{"compound": "ramsdellite manganese(IV) oxide", "space_group": "Pnma", "measured": "MnO2 (phase not stated): bulk modulus 340 GPa (polycrystal, adiabatic, Birch-Murnaghan fit, initial density 4.31 g/cm3, shock-wave Hugoniot)", "method": "r2SCAN meta-GGA", "incompressibility [GPa]": 154}
{"compound": "CaPd3Ti4O12", "space_group": "Im-3", "method": "r2SCAN meta-GGA", "incompressibility [GPa]": 232}
{"compound": "germanium disulphide", "space_group": "P-3m1", "measured": "GeS2 (amorphous): bulk modulus 13.5 GPa", "method": "r2SCAN meta-GGA", "incompressibility [GPa]": 30}
{"compound": "Mg2Ni6Si5", "space_group": "Pm-3", "method": "r2SCAN meta-GGA", "incompressibility [GPa]": 166}
{"compound": "ZnFeOCl3", "space_group": "P21", "method": "r2SCAN+U+rVV10", "incompressibility [GPa]": 14}
{"compound": "Na3Cu4O8", "space_group": "C2/m", "method": "r2SCAN meta-GGA", "incompressibility [GPa]": 58}
{"compound": "Tc2Al", "space_group": "I4/mmm", "method": "r2SCAN meta-GGA", "incompressibility [GPa]": 244}
{"compound": "AgFe5O8", "space_group": "P4332", "method": "r2SCAN+U", "incompressibility [GPa]": 189}
{"compound": "LiFeP2O7", "space_group": "P-1", "method": "r2SCAN+U", "incompressibility [GPa]": 78}
{"compound": "CaScCCl", "space_group": "P63mc", "method": "r2SCAN meta-GGA", "incompressibility [GPa]": 73}
{"compound": "CoPd5Si2", "space_group": "P-1", "method": "r2SCAN meta-GGA", "incompressibility [GPa]": 165}
{"compound": "ordered ThTe0.5S0.5", "space_group": "P63/mmc", "method": "r2SCAN+rVV10", "incompressibility [GPa]": 97}
{"compound": "trivanadium heptaoxide", "space_group": "C2/c", "method": "r2SCAN meta-GGA", "incompressibility [GPa]": 128}
{"compound": "Mn4Co8Si3B", "space_group": "Pm-3m", "method": "r2SCAN meta-GGA", "incompressibility [GPa]": 244}
{"compound": "Pa2ZnC2", "space_group": "I4/mmm", "method": "r2SCAN meta-GGA", "incompressibility [GPa]": 153}
{"compound": "Cu3Au-type ZrIr3", "method": "r2SCAN meta-GGA", "incompressibility [GPa]": 290}
{"compound": "pyrochlore Lu2V2O7", "method": "r2SCAN+U", "incompressibility [GPa]": 219}
{"compound": "Be4SiP4", "space_group": "P63mc", "method": "r2SCAN meta-GGA", "incompressibility [GPa]": 82}
{"compound": "Cu3PdO3", "space_group": "P4122", "method": "r2SCAN+U+rVV10", "incompressibility [GPa]": 146}
{"compound": "TiNiGe", "space_group": "P3m1", "method": "r2SCAN meta-GGA", "incompressibility [GPa]": 159}
{"compound": "BaTa2Se4", "space_group": "Pmm2", "method": "r2SCAN+rVV10", "incompressibility [GPa]": 72}
{"compound": "Ca2C", "space_group": "P42/mnm", "method": "r2SCAN meta-GGA", "incompressibility [GPa]": 50}
{"compound": "Nb4Fe4BeAl15", "space_group": "P-4m2", "method": "r2SCAN meta-GGA", "incompressibility [GPa]": 136}
{"compound": "CaMgTe2", "space_group": "R-3m", "method": "r2SCAN+rVV10", "incompressibility [GPa]": 46}
{"compound": "Li2NbO3", "space_group": "R-3c", "method": "r2SCAN meta-GGA", "incompressibility [GPa]": 153}
{"compound": "FePdSb4", "space_group": "P21212", "method": "r2SCAN meta-GGA", "incompressibility [GPa]": 85}
{"compound": "NiAl3O4(OH)4", "space_group": "P-1", "method": "r2SCAN+U", "incompressibility [GPa]": 144}
{"compound": "MgMn2Ga", "space_group": "I4/mmm", "method": "r2SCAN meta-GGA", "incompressibility [GPa]": 71}
{"compound": "MoFeBe", "space_group": "Imma", "method": "r2SCAN meta-GGA", "incompressibility [GPa]": 198}
{"compound": "CsTiF5", "space_group": "Pnma", "method": "r2SCAN+rVV10", "incompressibility [GPa]": 24}
{"compound": "MnScAlO4", "space_group": "R3m", "method": "r2SCAN+U", "incompressibility [GPa]": 179}
{"compound": "La2Co3CuGe4", "space_group": "P-4m2", "method": "r2SCAN meta-GGA", "incompressibility [GPa]": 104}